At the optB88-vdW//rev-vdW-DF2 level, Mo(NH2)(PF3)* → Mo(NH)(PF3)* + H* on the Mo/N-terminated β-Mo2N(001) surface (remark: this method puts whole depositions too far uphill) shows a reaction energy with each species adsorbed separately of -0.07 eV.
According to ωB97M-V//r2SCAN+rVV10 with a CCSD(T) cluster correction, the reaction Cl* + H* → HCl(g) (recombinative desorption) at the two atoms of one dimer (Si-Cl and Si-H) on otherwise H-covered silicon(001)-2×1, strained by −1.5% in-plane (cell cross-section 2.29 nm² parallel to the surface) (remark: not checked against measurements) has an E_rxn to fully separated products of 3.06 eV, an energy change of reaction up to the adsorbed products of 2.82 eV and an E_des (product) of 0.24 eV.